Formula & System & Method & Remark & E$_B$(In 3d) − ⟨E$_B$(In 3d, defect-free film)⟩ [eV] \\
\hline
low-density a-InGaZnO$_4$ (ρ = 4.75 g/cm³) & In atom (neighbours O at 2.05, 2.12, 2.14 and 2.26 Å; H at 1.85 Å; nearest metal Zn at 3.09 Å; 1.85 Å from the defect) at an O vacancy holding one H (charge -1; as H on metal; the missing O was bonded to 2 In and 1 Ga; nearest metals Ga at 1.9 Å, In at 2.0 Å, In at 2.2 Å, Zn at 3.3 Å and Zn at 3.4 Å) & HSE06 ΔSCF on r²SCAN geometries & not checked against measurements; a learned potential made the glass; the structure isn't a minimum in HSE06; metals trap two of the electrons, and in HSE06 such forms are almost never as stable as charge +1; without the cell's charged background, about 0.2 eV higher per unit of positive charge & 0.33 \\
amorphous InGaZnO_x (In/Ga/Zn molar ratio 4/2/3) & In atom (neighbours O at 2.12, 2.22, 2.23, 2.24 and 2.60 Å; H at 1.87 Å; nearest metal Zn at 3.36 Å; 1.87 Å from the defect) at interstitial H (charge -1; as H on metal; nearest metals In at 1.9 Å, In at 1.9 Å, Zn at 3.5 Å, Zn at 3.5 Å and In at 3.6 Å) & r²SCAN ΔSCF & not checked against measurements; a learned potential made the glass; usually not the lowest form at this charge; includes a lasting rearrangement of the glass; without the cell's charged background, about 0.2 eV higher per unit of positive charge & 0.23 \\
amorphous In2O3 & In atom (neighbours O at 2.12, 2.13, 2.17, 2.19, 2.20 and 2.36 Å; nearest metal In at 3.22 Å; 3.09 Å from the defect) at interstitial H (charge +1; as a hydroxyl; nearest metals In at 2.5 Å, In at 2.6 Å, In at 2.9 Å, In at 3.1 Å and In at 3.3 Å) & r²SCAN ΔSCF & not checked against measurements; a learned potential made the glass; the structure isn't a minimum in HSE06; without the cell's charged background, about 0.2 eV higher per unit of positive charge & 0.37 \\
amorphous InGaZnO_x (In/Ga/Zn molar ratio 2/2/1) & In atom (with a share of the trapped electrons; neighbours O at 2.20, 2.21, 2.24 and 2.25 Å; nearest metal In at 2.85 Å; 3.6 Å from the defect) at interstitial H (charge -1; as a hydroxyl; nearest metals Ga at 2.4 Å, In at 2.6 Å, In at 2.6 Å, In at 2.6 Å and In at 2.9 Å) & LAK ΔSCF on r²SCAN geometries & not checked against measurements; a learned potential made the glass; it may ionize in a larger cell; metals trap two of the electrons, and in HSE06 such forms are almost never as stable as charge +1; without the cell's charged background, about 0.2 eV higher per unit of positive charge & -0.59 \\